With r²SCAN, we obtain for Nb₂HfP [Cmcm] a largest Hf–ligand distance in the first coordination shell of 3.505 angstrom.

Calculations on AuNi₂ZrHf [Cmmm] with r²SCAN yield a largest Hf–ligand distance in the first coordination shell of 2.657 angstrom.